DFT results

TASK on r²SCAN+rVV10 geometries gives a shorted capacitor of polar (Pca21) Hf0.5Zr0.5O2 (111) between Ir(111) electrodes (6 cation planes thick, ordered alloy, fcc Ir strained to fit the film, abrupt single-domain model, polarization counted from cubic fluorite, with 1/2 H added for each outermost cation at its top interface, at the top electrode) (remark: the same calculation in r2SCAN+rVV10 missed its lab check; includes any change in the interface's bonding) a change in the electron barrier on polarization switching (pointing away from the electrode minus toward it) of 0.23 eV.
harmonic transition-state theory on r²SCAN+rVV10//rev-vdW-DF2 predicts that the reaction RuCp2* → Ru(cyclo[CCHCHCHCH])(Cp)* + H* on Al-terminated RuAl(100) precovered with 22.3 Ru per nm² (1.61 nm² cell) (remark: the same calculation in rev-vdW-DF2 missed its lab check on clean surfaces' barriers; may include the slab's own magnetism; an adsorbate's ring lies on the surface, and has nearly left its metal; it may split as it lands; the program warned about an electronic state; the search may have missed a lower arrangement of the layer; may be too fast, as any rise to the separated fragments isn't counted) has a log10 of the forward rate constant in s⁻¹ (200 °C) of 3.5, a log10 of the forward rate constant in s⁻¹ (300 °C) of 5.2 and a log10 of the forward rate constant in s⁻¹ (400 °C) of 6.5.